Simulation summary

transition state of the gas-phase oxidative addition WCp2 + GeH4 → WH(GeH3)Cp2, on the S = 1 surface
functional: ωB97X-D3(BJ)
Ge-H distance (breaking bond): 1.72 Å
Ge-H Mayer bond order (breaking bond): 0.51
W-Ge distance (forming bond): 2.82 Å
W-Ge Mayer bond order (forming bond): 0.50
W-H distance (forming bond): 1.94 Å
W-H Mayer bond order (forming bond): 0.39